Simulation summary

Calculations on CsCrSe2O6 (P63mc) with PBE+U yield a lattice constant a of 5.533 Å and a lattice constant c of 13.95 Å.

With DFT (PBE), we obtain for ordered Ge$_{0.5}$Si$_{0.5}$O$_{2}$ (Cc) (-2.4% biaxial strain parallel to (001)) a lattice constant a of 5.009 Å, a lattice constant b of 8.660 Å, a lattice constant c of 8.578 Å, a density of 2.942 g/cm³, a mean distance to the nearest neighbour of 1.649 Å and a shortest distance from Si to its first shell of neighbours of 1.622 Å.

With DFT (PBEsol), we obtain for CoPd (P$\bar{6}$m2) (-1.5% uniaxial deformation along [0001]) a lattice constant a of 2.663 Å, a lattice constant c of 4.123 Å, a density of 10.84 g/cm³, a mean distance to the nearest neighbour of 2.572 Å, a shortest distance from Pd to its first shell of neighbours of 2.572 Å and a longest distance from Pd to its first shell of neighbours of 2.663 Å.

With DFT (PBEsol), we obtain for Sc2BiO4Cl (P4/mmm) a lattice constant a of 3.885 Å, a lattice constant c of 9.240 Å, a density of 4.743 g/cm³ and a mean distance to the nearest neighbour of 2.152 Å.

Calculations on TaNbAsP (Imm2) (+1.5% biaxial strain parallel to (001)) with r2SCAN meta-GGA yield a lattice constant a of 3.427 Å, a lattice constant b of 3.454 Å, a lattice constant c of 11.45 Å, a density of 9.306 g/cm³, a mean distance to the nearest neighbour of 2.570 Å and a shortest distance from Nb to its first shell of neighbours of 2.592 Å.

With DFT (PBEsol), we obtain for Ti$_{2}$TaNbB$_{8}$ (Pmmm) (-1.5% biaxial strain parallel to (100)) a lattice constant a of 3.075 Å, a lattice constant b of 5.217 Å, a lattice constant c of 6.363 Å, a density of 7.418 g/cm³, a mean distance to the nearest neighbour of 1.946 Å and a shortest distance from Nb to its first shell of neighbours of 2.393 Å.

Calculations on ordered Cd$_{0.375}$Zn$_{0.625}$ (Pmm2) (external pressure of 3 GPa) with DFT (PBEsol) yield a lattice constant a of 2.841 Å, a lattice constant b of 9.028 Å, a lattice constant c of 5.013 Å, a density of 8.577 g/cm³, a mean distance to the nearest neighbour of 2.744 Å and a shortest distance from Cd to its first shell of neighbours of 2.766 Å.

With DFT (PBE), we obtain for ordered Mg$_{0.5}$Zn$_{0.5}$O (P$\bar{4}$m2) (+2% biaxial strain parallel to (001)) a lattice constant a of 3.350 Å, a lattice constant c of 4.406 Å, a density of 4.087 g/cm³, a mean distance to the nearest neighbour of 1.999 Å, a shortest distance from O to its first shell of neighbours of 1.993 Å and a longest distance from O to its first shell of neighbours of 2.017 Å.